{"compound": "gas-phase dissociative electron attachment e⁻ + C3H6 → allyl + H⁻", "system": "parent molecule: propene, allyl: allyl radical", "method": "CCSD(T)//ωB97X-D3(BJ)", "remark": "not checked against measurements", "thermochemical threshold energy at 0 K [eV]": 3.00}
{"compound": "surface-bound CH3O on the mixed Ni/Si-terminated (111) plane of NiSi", "system": "1.16 nm² of surface per periodic cell", "method": "RPBE//rev-vdW-DF2", "remark": "not checked against measurements; the surface itself rearranges; at best metastable in rev-vdW-DF2; may be far too high, as forms that rebuild the surface were set aside", "mean formation energy per adsorbate (12.1 per nm², against CH4(g), H2O(g) and H2(g)) [eV]": 1.87}